Calculated properties

compound  case  theory  remark  change in adsorption energy relative to the clean surface (positive = weaker binding) [eV]
chd adsorbed on Ru(0001) precovered with 1.9 (EtCp) per nm²  1.59 nm² cell, chd: 1,3-cyclohexadiene  optB88-vdW//rev-vdW-DF2  the same calculation in rev-vdW-DF2 missed its lab check on clean surfaces; the clean surface's cell may differ in width  0.22
H adatom on the Mo(110) surface with an initial N areal density of 6.8 nm⁻²  in-plane cell area 1.75 nm²  rev-vdW-DF2  this method missed its lab check on clean surfaces; the clean surface's cell may differ in width  0.13